Calculated properties

We ran PBEsol on ordered ZnS<sub>0.8</sub>Te<sub>0.2</sub> (space group #119) and found that its density is 4.641 g/cm^3, its average nearest-neighbor distance ⟨d<sub>NN</sub>⟩ is 2.364 Å, its lattice parameter a is 3.906 Å, its unit-cell parameter c is 27.33 Å and its avg. NN distance at the Zn site (4 neighbors) is 2.387 Å. When rhombohedral perovskite HgTiO<sub>3</sub> (space group #167) (under uniaxial strain of +1% in the [1-100] direction) is calculated with PBE, the electron effective mass m* is 0.43 m0.